Crystal & Symmetry & System & Method & Remark & Result \\
\hline
CoAl5 & I4/mcm, tetragonal & Co-site Cu, 1 in 4 & MS1 & - & density of states N(E) averaged over approximately E_F ± 0.4 eV 0.306 states/eV per atom \\
Ti6NbBi & Amm2 & - & vdW-DF2 & - & density of states N(E) averaged over approximately E_F ± 0.4 eV 1.359 states/eV per atom \\
FeCo4Pd3Pt3Cu & Pm, monoclinic & - & HISS & doubtful: the cell isn't fully relaxed & density of states N(E) averaged over approximately E_F ± 0.4 eV 0.217 states/eV per atom; degree of spin polarisation around E_F -19.97 %; largest local magnetic moment (spin contribution) 3.586 Bohr magnetons \\
Ba2YS3 & C2/m & - & GGA-PBEsol & - & density of states N(E) averaged over approximately E_F ± 0.4 eV 0.306 states/eV per atom; Hill shear modulus 35.19 GPa; Young's modulus E in the Hill approximation 88.59 GPa; ν (Hill average) 0.259; speed of sound (longitudinal, polycrystalline) 4.781 km s⁻¹; polycrystalline shear wave velocity 2.728 km s⁻¹ \\
WMo3N2 & P-4m2 & neutral Mo-on-W antisite, 24-atom cell & rVV10 & - & density of states N(E) averaged over approximately E_F ± 0.4 eV 0.616 states/eV per atom \\
Nb3V2C2N3 & P3m1, trigonal & Nb-site Ta (site 1 of 3), 1 in 12 & r²SCAN & - & density of states N(E) averaged over approximately E_F ± 0.4 eV 0.506 states/eV per atom \\
Ta3AlB8 & P6/mmm, hexagonal & - & r²SCAN & - & density of states N(E) averaged over approximately E_F ± 0.4 eV 0.235 states/eV per atom \\
Y8Te & P-62m, hexagonal & neutral vacancy on the Y sublattice (13-fold site), 27-atom cell & HSE06 & - & density of states N(E) averaged over approximately E_F ± 0.4 eV 0.897 states/eV per atom \\